Simulation summary

compound, space group, functional, remark, result
Mg3PCl3, Pm, r²SCAN+SOC, doubtful, harmonic mean of the directional hole effective masses 0.674 m₀
BeZnTe2, "P3m1, trigonal", PBEsol, -, harmonic mean of the directional hole effective masses 0.300 m₀; shear modulus (VRH average) 29.97 GPa; Young's modulus E in the Hill approximation 75.97 GPa; elastic stiffness c11 95.18 GPa; elastic stiffness c12 35.97 GPa
Cd2SiGeP4, "I-4, tetragonal", PBEsol, -, harmonic mean of the directional hole effective masses 0.234 m₀; shear modulus (VRH average) 38.57 GPa; Young's modulus E in the Hill approximation 99.33 GPa; highest Γ-point phonon frequency of the simulation cell 459.2 1/cm; formation energy referenced to the I-42d phases of CdGeP2 and CdSiP2 -0.036 meV per atom; ν (Hill average) 0.288
PtHgF6, "R-3, rhombohedral", LDA+U, -, harmonic mean of the directional hole effective masses 2.709 m₀
K2Sr2AsP, "P-4m2, tetragonal", TASK, doubtful, harmonic mean of the directional hole effective masses 1.726 m₀
Ga7P4Sb3, R3m, HSE06, doubtful: the gap is so narrow that the bands may be inverted, harmonic mean of the directional hole effective masses 0.149 m₀
strontium gallate (SrGa2O4), "Pnma, orthorhombic", PBEsol, -, harmonic mean of the directional hole effective masses 1.192 m₀; shear modulus (VRH average) 84.54 GPa; Young's modulus E in the Hill approximation 217.1 GPa; ν (Hill average) 0.284; longitudinal wave speed cL in a polycrystal 6.669 km/s
Ga4Al3P4As3, "R3m, rhombohedral", r²SCAN+rVV10+SOC, -, harmonic mean of the directional hole effective masses 0.261 m₀
ordered AlAs0.2Sb0.8, "Imm2, orthorhombic", r2SCAN, -, harmonic mean of the directional hole effective masses 0.312 m₀
K3YLu2Te6, "C2/m, monoclinic", r2SCAN, -, harmonic mean of the directional hole effective masses 0.345 m₀; highest Γ-point phonon frequency of the simulation cell 164.8 1/cm; formation energy referenced to the R-3m phases of KLuTe2 and KYTe2 0.657 meV per atom
Na2ZnSiSe4, I-4, SCAN+rVV10, -, harmonic mean of the directional hole effective masses 0.556 m₀
CdPb2Zn2Se5, "R3m, rhombohedral", TASK, -, harmonic mean of the directional hole effective masses 0.653 m₀
Rb3YBr6, R-3, LAK, doubtful, harmonic mean of the directional hole effective masses 5.069 m₀
NaLiBe2Sb2, "P-3m1, trigonal", PBEsol, -, harmonic mean of the directional hole effective masses 0.299 m₀; shear modulus (VRH average) 25.58 GPa; Young's modulus E in the Hill approximation 62.92 GPa; elastic stiffness c11 123.6 GPa; elastic stiffness c12 23.52 GPa
KHgBiBr3Cl3, "P1, triclinic", r2SCAN, doubtful: two programs disagree under PBEsol, harmonic mean of the directional hole effective masses 2.779 m₀
Mg3GeN3, R-3, r2SCAN, -, harmonic mean of the directional hole effective masses 1.172 m₀